First-principles data

Calculations on the (Al_{Hf}–Li_{i}) defect complex in monoclinic HfO2 (charge 0, atom: Li with 5 O at 1.89 to 2.07 Å, 1 Al at 2.37 Å and 1 Hf at 2.72 Å, part of the defect) with r2SCAN yield a ground-state partial charge on lithium from Bader analysis of 0.83 e.
With r²SCAN with a full core hole, we obtain for an O atom (neighbours Ga at 1.88 Å (which has 5 O), Zn at 1.90 Å (4 O), In at 2.27 Å (5 O), Zn at 2.28 Å (5 O)) in amorphous In-Ga-Zn oxide (In:Ga:Zn = 2:3:1) (defect-free, quenched sample 1, 1 eV broadening, energy scale calibrated to ZnO's measured peak) (remark: not checked against measurements; a learned potential made the glass) an O K-edge absorption cross section at the 1st of 3 peaks of 0.99 Mb, an oxygen K-edge photoabsorption cross section at peak 2 of 3 of 0.63 Mb and an O K-edge XAS peak height (absolute cross section, 3rd of 3 peaks) of 0.59 Mb.
With PBEsol, we obtain for the band of the Si-O stretch of O bonded to Hf and Si (mixed with the Hf-O stretch of O bonded to Hf and Si; one mode per cell) at the reacting site after the step O-H* + HfCl4 → O-HfCl3* + HCl on α-quartz SiO2(0001), geminal silanol density 9.7 nm⁻² (1.4 nm² cell) (remark: such values missed their lab check in r2SCAN+rVV10; the product may have lower forms) a harmonic normal-mode frequency of 1025 1/cm.
With r²SCAN+rVV10, we obtain for an antiparallel ZnBr2/SnS2 heterobilayer (CdI2-type ZnBr2 on top) in AbC AcB stacking (sites lettered from the bottom, anions in capitals, strained to a common lattice) (remark: not checked against measurements) an interlayer distance between facing atomic planes of 3.199 angstrom, an out-of-plane potential difference (top minus bottom, in vacuum) of 100.9 mV, an interlayer shear mode frequency in the rigid-layer approximation of 15.5 1/cm, a rigid-layer breathing mode frequency of 29.8 1/cm and an interlayer electron transfer (bottom to top) of -2.98 ×10¹² cm⁻².
With r²SCAN on HSE06 geometries, we obtain for Co on Al's site in wurtzite AlN [P63mc] (charge -1, spin 3/2, about C3v symmetry, nucleus: Al with 4 N at 1.84 to 1.91 Å, 3.11 Å from the atom with the most spin, mean of 6 alike) (remark: the isotropic part lacks core polarization) an isotropic hyperfine parameter a for ²⁷Al of 1.22 MHz and a ²⁷Al anisotropic hyperfine constant b (A∥ = a + 2b) of 0.54 MHz.
With r²SCAN+rVV10//rev-vdW-DF2, we obtain for SiI3OCH(CH2N(CH3)2)(CH3)(ads) → SiI2OCH(CH2N(CH3)2)(CH3)(ads) + I(ads) on NiSi(010) with Ni/Si termination (axes b < a < c) (remark: the same calculation in rev-vdW-DF2 missed its lab check; the surface itself rearranges; it probably has a faster way to split) a reaction barrier measured from the adsorbed reactant of 0.31 eV.
With PBEsol on HSE06 geometries, we obtain for the point defect Ru_{i} in α-Al2O3 (charge +3, spin 1/2, about C1 symmetry, nucleus: Al with 6 O at 1.80 to 2.12 Å, 3.49 Å from the atom with the most spin) (remark: the isotropic part lacks core polarization) an isotropic hyperfine parameter a for ²⁷Al of 9.25 MHz and a ²⁷Al anisotropic hyperfine constant b (A∥ = a + 2b) of 1.13 MHz.
With r²SCAN+rVV10, we obtain for N on Se's site in Ge4SeS3 [P-1] (an ordered alloy) a Bader charge on N for defect charge state q = -1 of -1.56 e.
With HSE06 on r²SCAN geometries, we obtain for an In atom (bonded to 5 O; 3.82 Å from the defect) at an O vacancy (charge 0; the missing O was bonded to 2 In and 2 Zn; nearest metals In at 1.9 Å, In at 1.9 Å, Zn at 2.2 Å, Zn at 2.3 Å and Ga at 3.4 Å) in InGaZnO4 (amorphous, quench rate = 3 K/ps) (remark: such values missed their lab check, which had only other elements; a learned potential made the glass) a ¹¹⁵In quadrupolar coupling constant C_Q of -268 MHz.
Calculations on the point defect K_{Al} in cubic gallium aluminum arsenide (Ga7AlAs8) [F-43m, No. 216] (an ordered alloy) with HSE06 yield a highest stable defect charge state of 0.00 e and a lowest stable charge state of -2 e.
With B3LYP-D4/C-PCM, we obtain for the fourth first-order saddle point for hydrolytic rupture of the Si-N bond of the Si(NH2)F2-NHSiH3 cluster (a model of silicon nitride), assisted by NH3, in aqueous solution (3 further explicit waters, etchant at 1 mol/L, associative path; at this point: H transfer) a Si–N(leaving group) distance of 1.828 angstrom and an imag. freq. (abs. value) of 541 1/cm.
With optB88-vdW//rev-vdW-DF2, we obtain for the reaction of WBr5(g) with 5/8 Si2H6(g) to give W(s), 5/4 SiBr4(g) and 15/8 H2(g) (remark: this method missed its lab check, putting depositions too far uphill) a ΔE_elec of reaction of -2.64 eV, a ΔG_rxn (200 °C, each gas at 1 bar) of -3.33 eV, a ΔG_rxn (300 °C, each gas at 1 bar) of -3.46 eV and a ΔG_rxn (400 °C, each gas at 1 bar) of -3.59 eV.